1. (110)-oriented BFeMnO4 surface (Pnma, No. 62), top layer half a layer of O, then O: r²SCAN+U on-site magnetic moment μ of the outermost O atoms 0.19 Bohr magnetons, on-site magnetic moment μ of the outermost Mn atoms 3.99 Bohr magnetons, on-site magnetic moment μ of the outermost Fe atoms 3.31 Bohr magnetons
2. (10-1)-oriented GaO4Ru surface (P21/c, No. 14), top layer 2 O, then GaRu: DFT-r2SCAN on-site magnetic moment μ of the outermost Ru atoms 1.23 Bohr magnetons